DFT results

wurtzite AlN in P63mc, Mg on Al's site next to a vacancy of N, charge +1, spin 1/2, about Cs symmetry, nucleus: Al with 4 N at 1.87 to 1.92 Å, 2.98 Å from the atom with the most spin, mean of 2 alike; DD-PBE0 on HSE06 geometries; ²⁷Al CQ -3.07 MHz; spin-up minus spin-down electron count in the atom's Voronoi cell 0.003 electrons
α-aluminum oxide in R-3c, defect pair of a Hf substitutional on Al and a Cl substitutional on O (Hf_Al–Cl_O), charge +1, spin 1/2, about C1 symmetry, nucleus: Al with 6 O at 1.81 to 1.99 Å, 3.19 Å from the atom with the most spin; DD-PBE0 on HSE06 geometries; ²⁷Al CQ -3.94 MHz; spin-up minus spin-down electron count in the atom's Voronoi cell 0.006 electrons